Calculated properties

## TiTeHI (R3m), using the TiSeHI cell parameters
PET-OMat-S+D3(BJ) (machine-learned potential) results
remark: without LO-TO splitting
top optical phonon: 879 cm-1